First-principles data

With ωB97M-V//r2SCAN+rVV10 with a CCSD(T) cluster correction, we obtain for the etch step (*O)3Si(OH) + H2O(g) → (*O)2Si(OH)2 + *OH (H2O breaking the Si-O back bond) on amorphous SiO₂ slab with an areal density of 4.1 OH per nm² (initial Si site coordination: 4 O at 1.60/1.63/1.64/1.64 Å, A_cell = 1.45 nm²) (remark: r2SCAN+rVV10 missed its lab check on barriers; a higher saddle may lie on the way; one patch of a glass that a learned potential made; one site of one small amorphous model; the surface is metastable, as it has a lower form) an activation energy from the adsorbed state of 1.73 eV, a transition state energy with respect to the separated reactants of 1.16 eV and a reverse activation energy of 2.01 eV.